{"compound": "Sr-Au-In compound Sr2AuIn2", "space_group": "Amm2", "method": "r²SCAN", "reflectance dip wavelength [nm]": 500, "dip reflectance [%]": 40}
{"compound": "Ca1 Ir1 N1 Si1", "space_group": "P4/nmm", "method": "r²SCAN", "EFG V_zz (N) [×10²¹ V/m²]": -1.10, "η_Q(N)": 0.00, "absolute value of eQV_zz/h at the nitrogen nucleus [MHz]": 0.545, "highest nuclear quadrupole resonance frequency of nitrogen [MHz]": 0.409}
{"compound": "Ti-Ni-Zn compound TiNi5Zn2", "space_group": "I4/mmm", "method": "r²SCAN", "ħω_p (intraband, unscreened) [eV]": 3.20, "lowest of the three principal unscreened plasma energies [eV]": 3.06, "lowest plasmon excitation energy [eV]": 12.00, "−ε_1/ε_2 at 633 nm": 0.14, "solar energy absorption of an opaque layer [%]": 38, "visible light transmission (VLT) through a 10 nm film [%]": 14}
{"compound": "gadolinium rhenium boride GdReB4", "space_group": "Pbam", "method": "r²SCAN", "volume [Å^3/atom]": 10.5}